Calculated properties

According to r2SCAN meta-GGA, a nitrogen–lanthanum defect pair (N(O)–La(Hf)) in ordered Hf0.5Zr0.5O2 (Pc, #7) (polar orthorhombic phase, alternating Hf/Zr (001) layers, charge state 0, O site coordinated by 2 Hf (2.12–2.24 Å) and 2 Zr (2.15–2.26 Å)) (remark: such values missed their lab check) has an initial-state O 1s core-level shift ΔEB with respect to the perfect crystal for the atom at 2.3 Å from the defect centre of 0.02 eV, an initial-state O 1s core-level shift ΔEB with respect to the perfect crystal for the atom at 2.4 Å from the defect centre of -0.19 eV, an initial-state O 1s core-level binding energy shift relative to pristine bulk for an atom 2.7 Å from the defect center (3rd highest value among 3 inequivalent site types at that distance) of -0.18 eV, an O 1s BE shift vs. defect-free bulk in the initial-state approximation (single atom 2.7 Å from the defect centre, 2nd highest in value of 3 environments at this distance) of 0.27 eV, an initial-state O 1s core-level binding-energy shift relative to the perfect crystal (single atom 2.7 Å from the defect center, highest value among 3 inequivalent sites at that distance) of 2.13 eV and an initial-state O 1s core-level shift ΔEB with respect to the perfect crystal for the atom at 3.0 Å from the defect centre of -0.30 eV.